First-principles data

HSE06 run on HfNbPd intermetallic (space group P4/nmm, tetragonal), (100) face, 5.1 Å film finished: density of states within about 0.2 eV of the Fermi energy = 0.794 states/eV per atom
r2SCAN+rVV10 run on C1 Ca1 N1 Ni1 (space group P4/nmm, tetragonal) finished: density of states within about 0.2 eV of the Fermi energy = 0.282 states/eV per atom
BEEF-vdW run on TiIr2RhAl4 intermetallic (space group R-3m, rhombohedral) (remark: not the ground state) finished: density of states within about 0.2 eV of the Fermi energy = 0.634 states/eV per atom, spin polarization around the Fermi energy = 52.61 %, maximum local spin moment = 0.969 μ_B
SOGGA run on Sr2Ni3 intermetallic, (100) thin film, about 8 Å thick finished: density of states within about 0.2 eV of the Fermi energy = 1.192 states/eV per atom
r2SCAN run on PdNiZnIn intermetallic (space group F-43m, cubic), (110) face, 10.9 Å film finished: density of states within about 0.2 eV of the Fermi energy = 0.484 states/eV per atom
r2SCAN run on YPd6Zn5 (space group Cmmm), (010) surface, 12.3 Å film finished: density of states within about 0.2 eV of the Fermi energy = 0.407 states/eV per atom
HSE12 run on WIr2In (space group P4/mmm) finished: density of states within about 0.2 eV of the Fermi energy = 0.337 states/eV per atom, average vF = 8.785 10⁵ m/s
r2SCAN run on SrPd2Al intermetallic (space group R-3m, rhombohedral), (11-20) face, 8.7 Å film finished: density of states within about 0.2 eV of the Fermi energy = 0.500 states/eV per atom